We ran HSE06 on r2SCAN geometries on an O atom (bonded to 2 Ga and 1 Zn; 3.12 Å from the defect) (the lower in coupling of 2 such) at an O vacancy (charge +2; the missing O was bonded to 1 In and 2 Ga; nearest metals In at 2.2 Å, Ga at 3.0 Å, Ga at 3.0 Å, Zn at 3.1 Å and Ga at 3.4 Å) in amorphous In-Ga-Zn-O (In:Ga:Zn = 1:1:2) (remark: such values missed their lab check; a learned potential made the glass) and found that its ¹⁷O NMR quadrupolar coupling parameter C_Q is -4.03 MHz.
We ran PBEsol on rescaled r2SCAN geometries on a suspended 0.73 nm diameter [10-10]-oriented nanowire of tantalum nitride (TaN) in P-6m2 (wire stoichiometry Ta10N10, 20 atoms in the 1D unit cell, temperature 300 K, axial current flow) (remark: not checked against measurements) and found that its ballistic conductance for a Fermi level shift of -0.2 eV is 1.40 G₀, its ballistic conductance for a Fermi level shift of -0.1 eV is 1.36 G₀, its ballistic conductance for a Fermi level shift of +0.1 eV is 0.988 G₀ and its ballistic conductance for a Fermi level shift of +0.2 eV is 0.992 G₀.
When a rutile (TiO2)_16 cell with Be occupying 1 of the Ti sites and 1 of the interstitial sites (lowest-energy configuration in the search, zero-stress geometry, symmetry C2/m) is calculated with PBEsol (remark: not checked against measurements; the rutile cell is partly reconstructed; the rutile cell can't hold a distortion that may lower it), the lowest zone-centre optical mode frequency (49-atom cell, LO–TO splitting neglected) is 66 1/cm and the frequency of the hardest optical Γ mode in the 49-atom cell with no LO-TO correction is 839 1/cm.
We ran harmonic transition-state theory on r2SCAN+rVV10//rev-vdW-DF2 on CH2NCH* → CH2N* + CH* on Si-terminated TaSi2(10-12) (remark: the same calculation in rev-vdW-DF2 missed its lab check on barriers; the surface itself rearranges; the barrier may be far too high, as the path may not begin at the reactant's lowest pose) and found that its 200 °C forward rate constant, log10(k/s⁻¹) is 2.7, its 300 °C forward rate constant, log10(k/s⁻¹) is 4.6, its 400 °C forward rate constant, log10(k/s⁻¹) is 5.9 and its 300 °C reverse rate constant per site at unit coverages, log10(k/s⁻¹) is -2.8.
When a surface Rh atom (bonded to H and 9 Rh, and to Si of the adsorbate; 0.1 Å above the adsorbate-free surface's top heavy atom; one of 2 alike) beside reacted SiH2Cl2 (split into Cl2Si (on Rh) and 2 × H (on Rh)) on bare Rh(111) (coverage 1.01 per nm²) is calculated with r2SCAN ΔSCF on r2SCAN+rVV10 geometries (remark: its lab check passed, but had no case like this; other products may be lower), the rhodium 3d5/2 electron binding energy below the Fermi level after calibration against a single experimental peak is 307.13 eV, the Rh 3d5/2 core-level shift with respect to the substrate line is -0.09 eV, the initial-state Rh 3d5/2 chemical shift referenced to the substrate signal is -0.41 eV and the core-hole screening contribution to the Rh 3d5/2 BE shift relative to the substrate signal is 0.32 eV.
We ran r2SCAN+rVV10 on P42/nmc ZrO2 with 12.5 cation% Si layered plane by plane into adjacent cation planes normal to the polar phase's b-axis (variable-cell relaxation to zero stress, Zr28Si4O64 supercell) and found that its average Born effective charge of Si is 3.94 e, its average Born effective charge of Zr is 5.39 e and its average Born effective charge of O is -2.60 e.
We ran rev-vdW-DF2 on the WO2(CH3)Cl/W(110) adsorption system (remark: some starts fell apart, so it may be short-lived) and found that its maximum W–O bond distance in the adsorbate is 1.92 Å.
We ran HSE06 (relaxed in HSE06) on F_O in amorphous In-Ga-Zn-O (In:Ga:Zn = 2:1:2) (Fermi level at the conduction-band minimum, relative to ½F2 and ½O2) (remark: a learned potential made the glass; not checked against measurements; some sites trap no further electrons) and found that its standard deviation of the formation energy over sites, charge state +1 is 0.32 eV.
When a Si atom (in C3H9O3Si; bonded to 3 O, and to O of the surface) of the adsorbed product of the step O-H* + SiPh(OMe)3 → O-Si(OMe)3* + C6H6 on α-cristobalite SiO2 (101) with silanol number αOH = 4.9 nm⁻² (single silanols) (at a coverage of 0.61/nm²) is calculated with r2SCAN+rVV10 (remark: the product may have lower forms), the length of the shortest silicon–oxygen bond is 1.61 Å, the longest Si-O bond distance is 1.63 Å, the interatomic distance of the Si-O bond (adsorbate to substrate) is 1.61 Å and the z − z(top heavy atom of the adsorbate-free surface) is 1.1 Å.
When one Ga atom on a suspended graphene membrane with two adjacent carbon atoms missing is calculated with RPBE on r2SCAN+rVV10 geometries (remark: the same calculation in r2SCAN+rVV10 missed its lab check), the maximum binding energy over all sites, relative to the free atom (positive = bound) is 2.91 eV, the energy at the penetration transition state, referenced to the free atom is -0.93 eV, the most favorable site energy, adatom on the perfect sheet as reference is -2.43 eV and the transition-state energy of through-layer migration, adatom on the pristine layer as reference is -0.45 eV.
When the etch step (*N)2SnF2 + HCl(g) → (*N)SnClF2 + *NH (HCl breaking the Sn-N back bond; once the site has reacted with 1 HF; Sn in place of the reacting Si atom; the site also has a dative bond to *NH2) on β-Si3N4(0001) with 6.0 NH2 and 6.0 NH per nm² (1.50 nm² cell) is calculated with RPBE//r2SCAN+rVV10 (remark: not checked against measurements), the relative energy of the product (separated reactants = 0) is 0.06 eV.
When the CH3NHC/Ru(10-11) adsorption system is calculated with rev-vdW-DF2, the net Bader charge of the adsorbate is -0.43 e, the work function change upon adsorption at one adsorbate per 0.93 nm² is -0.90 eV and the highest adsorbate normal-mode frequency (harmonic approximation) is 3372 1/cm.
We ran ωB97M-V/C-PCM//B3LYP-D4 on the aqueous cleavage of the Si-O bond of Si(CH3)2(OSi(CH3)3)-OSi(CH3)3 by OH⁻ (plus 3 explicit H2O, etchant conc. 1 M, proceeding associatively) (remark: this method missed its lab check) and found that its ΔG‡ at 25 °C (maximum rise in G from the reactants or any prior minimum) is 89.0 kJ mol⁻¹ and its log10 of the reaction rate per bond in 1/s from the Eyring equation at 25 °C with 1 M etchant is -2.8.
We ran r2SCAN+rVV10//rev-vdW-DF2 on CH2C(O)CHC(O)O* → CH2C(CH)O* + CO2* on Cu(111) (remark: not checked against measurements) and found that its reaction energy with each species adsorbed separately is 0.98 eV.
When the gas-phase reaction GeH3(OSiMe3) → GeH3 + OSiMe3 is calculated with a collision-limit estimate on CCSD(T)//PBE0-D3(BJ) (remark: not checked against measurements), the common logarithm of an upper bound on the high-pressure-limit rate constant in s⁻¹ at 200 °C is -30.4, the common logarithm of an upper bound on the high-pressure-limit rate constant in s⁻¹ at 300 °C is -21.9 and the common logarithm of an upper bound on the high-pressure-limit rate constant in s⁻¹ at 400 °C is -15.9.
We ran r2SCAN on an In atom (with a share of the trapped electrons; neighbours O at 2.10, 2.22, 2.30 and 2.49 Å; nearest metal Ga at 2.65 Å; 3.44 Å from the defect) at interstitial H (charge -1; as a hydroxyl; nearest metals Ga at 2.4 Å, Zn at 2.5 Å, Zn at 2.5 Å, Zn at 2.7 Å and Ga at 2.7 Å) in amorphous In-Ga-Zn-O (In:Ga:Zn = 1:3:2) (remark: a learned potential made the glass; metals trap two of the electrons, and in HSE06 such forms are almost never as stable as charge +1; includes a lasting rearrangement of the glass) and found that its defect-induced increase in the s-electron population of the atom's sphere is 0.15.
We ran r2SCAN on an extra Co atom in hydrogenated amorphous silicon carbide (SiC:H) with 42% H (EF at midgap) (remark: not checked against measurements; the glass is a bond-switching model) and found that its thermodynamically stable charge state is 0.00 e.
When a Ga atom (bonded to 4 O at 1.82 to 1.97 Å) in amorphous form of Ga2O3 (no defects, quench #2) is calculated with LAK on r2SCAN geometries (remark: such values missed their lab check; a learned potential made the glass), the gallium-71 quadrupolar coupling C_Q is 24.2 MHz.
We ran r2SCAN on the Σ55 (9-52)[11-2] symmetric tilt grain boundary in fcc Al and found that its distance from the center of the largest interstitial hole to the nearest nucleus is 2.29 Å.
We ran r2SCAN on an ordered alloy with tin at a site fraction x = 1/2 on the germanium sublattice of Ge in Fd-3m (GeSn (F-43m), uncharged cell, stretched in the [111] direction with all other strains free to relax) and found that its ΔV/V0 at 1% tensile strain is 0.7 %, its ΔV/V0 at 2.5% tensile strain is 1.7 %, its ΔV/V0 at 5% tensile strain is 3.4 %, its ΔV/V0 at 7.5% tensile strain is 5.3 %, its ΔV/V0 at 10% tensile strain is 7.3 % and its ΔV/V0 at 12.5% tensile strain is 9.2 %.
When one Ar atom in amorphous HfO2 network (at the saddle point of the hop through one cell's limiting aperture, a ring window of 4 Hf and 4 O atoms, centered 2.03 Å from the closest atom of the undeformed glass, nearest contact Ar–O 2.41 Å) is calculated with r2SCAN+rVV10 (remark: a learned potential made the glass; bonds of the glass change; a lower path may be missing), the net charge on the Ar atom by Bader partitioning is -0.02 e, the largest single-atom displacement of the glass network is 1.04 Å and the glass strain energy is 1.23 eV.
We ran r2SCAN on (Zn, Ti)-codoped w-Al0.75Sc0.25N with Zn on 8.33% and Ti on 8.33% of cation sites (0 GPa, Al28Sc12Ti4Zn4N48 quasirandom supercell, single configuration) (remark: the same calculation in HSE06 missed its lab check) and found that its calculated energy band gap (counting any defect levels) is 1.97 eV.
We ran PBEsol on a Ge_Au center in Au in Fm-3m (remark: this method missed its lab check) and found that its Ω_rel is 1.1 Å3, its slope of the defect formation energy versus biaxial strain in the (111) plane (tensile positive) is -7 meV/% and its ∂E_form/∂ε for [100] uniaxial loading with free lateral relaxation, tensile strain positive is -1 meV/%.
When the O + Na system (two neutral atoms in free space) (lowest state identified, negative values mean the sodium end is negative) is calculated with scalar-relativistic r2SCAN, the dipole moment at R = 0.3 Å is -0.87 D, the dipole moment at R = 0.35 Å is -0.81 D, the dipole moment at R = 0.4 Å is 1.27 D, the dipole moment at R = 0.45 Å is 1.38 D, the dipole moment at R = 0.5 Å is 0.42 D and the dipole moment at R = 0.6 Å is -0.62 D.
We ran ωB97M-V/SMD//B3LYP-D4 on the third intermediate in the aqueous cleavage of the Si-O bond of SiF3-OSi(OH)3 (a cluster model of SiO2) by water (3 further explicit waters, in pure water, associative path; at this point: adduct) and found that its Wiberg bond index of the Si–O bond to the leaving group is 0.36, its charge of the central Si in Knizia's intrinsic atomic orbital scheme is 2.03 e and its leaving-oxygen IAO charge is -0.87 e.
We ran r2SCAN + a Boltzmann size-effect model on intermetallic ZrNi2Al5 in I4/mmm (J ⟂ [1-10] within the (111) surface plane, single crystal, Fuchs-Sondheimer-type diffuse surfaces with p = 0) (remark: not checked against measurements; its bulk resistivity comes from a calculation that missed its lab check) and found that its thin-film resistivity at 295 K and 5 nm thickness is 69.0 micro-ohm cm, its thin-film resistivity at 295 K and 10 nm thickness is 48.3 micro-ohm cm and its thin-film resistivity at 295 K and 20 nm thickness is 36.9 micro-ohm cm.
We ran HSE06 + Boltzmann transport with a constant mean free path on intermetallic ScPdZn in Cmcm (r2SCAN cell and atomic positions, with b > c > a) (remark: the same calculation in r2SCAN missed its lab check; the mean Hall coefficient's sign depends on the scattering that is assumed) and found that its ordinary Hall effect (OHE) coefficient in a weak a-axis magnetic field at 295 K (negative for electrons) is 0.632 ×10⁻¹⁰ m³/C, its initial slope dρ_H/dB of the ordinary Hall resistivity for B ∥ b at 295 K (negative if electron-like) is 0.255 ×10⁻¹⁰ m³/C, its RH (ordinary, B → 0, B ∥ c, T = 295 K, negative if electron-like) is 0.317 ×10⁻¹⁰ m³/C and its 295 K ordinary Hall coeff. (low field, avg. over directions, − for electrons, + for holes) is 0.401 ×10⁻¹⁰ m³/C.
We ran r2SCAN-D4/SMD//B3LYP-D4 with 12 explicit outer waters on [Zr(OH)2(H2O)6]²⁺(aq) + C2H4O2(aq) ⇌ [Zr(C2H3O2)(OH)(H2O)6]²⁺(aq) + H2O (ligand, in any protonation state: acetate) (remark: not checked against measurements, and ωB97M-V/SMD's mean absolute error on binding constants is 1.8 log units) and found that its logarithm of the equilibrium constant (log_10 K) at 25 °C is 0.8.
We ran r2SCAN-D4//ωB97X-D3(BJ) on the electron-induced dipolar dissociation of gaseous Al(NCO)3 into Al(NCO)2⁺ and NCO⁻ (remark: not checked against measurements) and found that its thermodynamic threshold energy at 0 K is 9.51 eV.
We ran PBEsol ΔSCF on r2SCAN+rVV10 geometries on a C atom (bonded to 2 H, N and C; one of 2 alike) of gaseous (diethylamino)trimethylsilane (SiMe3(NEt2)) (isolated gas-phase molecule) and found that its vacuum-referenced C 1s core-level binding energy calibrated against one experimental peak is 291.12 eV and its C 1s binding energy shift relative to C bonded to 4 H in gas-phase CH4 is 0.28 eV.
We ran HSE06-D3(BJ) on r2SCAN+rVV10 geometries on a bilayer of WSSe (S-W-Se from the bottom) in AbA BaB stacking (sites lettered from the bottom, anions in capitals) (remark: not checked against measurements) and found that its potential step (top vacuum minus bottom vacuum) is 1445.2 mV.
When a (001)-oriented SrRuO3/P4mm-BaTiO3/SrRuO3 heterostructure with SrO-terminated electrodes under short-circuit boundary conditions (17 cation planes thick, ending in TiO2, cubic perovskite SrRuO3 strained to fit the film, abrupt single-domain model, planes counted from the interface that the polarization points away from) is calculated with r2SCAN+rVV10 (remark: not checked against measurements), the layer-resolved density of states at EF for cation layer 1 is 0.041 per eV per cation, the layer-resolved density of states at EF for cation layer 2 is 0.0016 per eV per cation, the layer-resolved density of states at EF for cation layer 3 is 0.0015 per eV per cation, the layer-resolved density of states at EF for cation layer 4 is 3.5e-05 per eV per cation, the layer-resolved density of states at EF for cation layer 5 is 7.9e-05 per eV per cation and the layer-resolved density of states at EF for cation layer 6 is 1.4e-06 per eV per cation.